[r2SCAN + spin-orbit coupling] Li₂La₂Si₃ (lithium lanthanum silicide) (Cmcm, No. 63) (remark: The undoped crystal's own electrons and holes change the coefficient by 10 μV/K or more up to 10²⁰ per cm³ at 300 K, up to 10²¹ at 600 K and up to 10²¹ at 900 K, and the second set's often at heavier doping and lower temperature too. Those values, of which some even have their sign reversed, hang on the overlap, and on giving electrons and holes the same relaxation time. r2SCAN can close a real gap): undoped Seebeck coefficient (a, 300 K) = -18 μV/K, undoped Seebeck coefficient (b, 300 K) = 0 μV/K, undoped Seebeck coefficient (b, 600 K) = -3 μV/K
[r2SCAN + spin-orbit coupling] Se₄Sn₅Te (C2/m, No. 12) (remark: The undoped crystal's own electrons and holes change the coefficient by 10 μV/K or more up to 10¹⁸ per cm³ at 300 K, up to 10¹⁹ at 600 K and up to 10²⁰ at 900 K, and the second set's often at heavier doping and lower temperature too. Those values, of which some even have their sign reversed, hang on the gap, and on giving electrons and holes the same relaxation time. r2SCAN usually makes a gap too narrow. HSE06 gives these bands a gap of 0.14 eV): undoped Seebeck coefficient (best conducting, 900 K) = 3 μV/K, undoped Seebeck coefficient (second, 600 K) = -18 μV/K, undoped Seebeck coefficient (second, 900 K) = 5 μV/K
[r2SCAN + spin-orbit coupling] zirconium tritelluride (P2₁/m, No. 11) (remark: The undoped crystal's own electrons and holes change the coefficient by 10 μV/K or more up to 10²¹ per cm³ at 300 K, up to 10²¹ at 600 K and up to 10²¹ at 900 K, and the second set's often at heavier doping and lower temperature too. Those values, of which some even have their sign reversed, hang on the overlap, and on giving electrons and holes the same relaxation time. r2SCAN can close a real gap. HSE06 gives these bands no gap): undoped Seebeck coefficient (third, 900 K) = -2 μV/K
[HSE06 + spin-orbit coupling] Ta3AlC2 (P63/mmc): undoped Seebeck coefficient (c, 300 K) = 9 μV/K, undoped Seebeck coefficient (c, 600 K) = 9 μV/K, undoped Seebeck coefficient (c, 900 K) = 3 μV/K
[r2SCAN + spin-orbit coupling] Sr5Ca3Si4 (Pm) (remark: The undoped crystal's own electrons and holes change the coefficient by 10 μV/K or more up to 10¹⁸ per cm³ at 600 K and up to 10¹⁹ at 900 K, and the second set's often at heavier doping and lower temperature too. Those values, of which some even have their sign reversed, hang on the gap, and on giving electrons and holes the same relaxation time. r2SCAN usually makes a gap too narrow. HSE06 gives these bands a gap of 0.84 eV): undoped Seebeck coefficient (second, 600 K) = -5 μV/K
[HSE06 + spin-orbit coupling] BiTeSe3 (P21/m): undoped Seebeck coefficient (best conducting, 300 K) = 3 μV/K, undoped Seebeck coefficient (best conducting, 600 K) = 5 μV/K, undoped Seebeck coefficient (best conducting, 900 K) = 2 μV/K, undoped Seebeck coefficient (second, 300 K) = -6 μV/K, undoped Seebeck coefficient (second, 600 K) = -7 μV/K, undoped Seebeck coefficient (second, 900 K) = -8 μV/K
[r2SCAN + spin-orbit coupling] cesium hexachlorocerate(IV) (P3̄m1, No. 164) (remark: The undoped crystal's own electrons and holes change the coefficient by 10 μV/K or more up to 10¹⁹ per cm³ at 900 K, and the second set's often at heavier doping and lower temperature too. Those values, of which some even have their sign reversed, hang on the gap, and on giving electrons and holes the same relaxation time. r2SCAN usually makes a gap too narrow. HSE06 gives these bands a gap of 3.09 eV; The electrons are so heavy that they may hop rather than move in bands, which the calculation assumes): undoped Seebeck coefficient (c, 900 K) = 1078 μV/K
[r2SCAN + spin-orbit coupling] C₁₆H₈Cl₂Cu₂N₄O₂ (P1̄, No. 2) (remark: The undoped crystal's own electrons and holes change the coefficient by 10 μV/K or more up to 10¹⁹ per cm³ at 300 K, up to 10²⁰ at 600 K and up to 10²¹ at 900 K, and the second set's often at heavier doping and lower temperature too. Those values hang on the gap, and on giving electrons and holes the same relaxation time. r2SCAN usually makes a gap too narrow. HSE06 gives these bands a gap of 0.80 eV; The holes are so heavy that they may hop rather than move in bands, which the calculation assumes): undoped Seebeck coefficient (third, 300 K) = 26 μV/K, undoped Seebeck coefficient (third, 600 K) = 32 μV/K, undoped Seebeck coefficient (third, 900 K) = 39 μV/K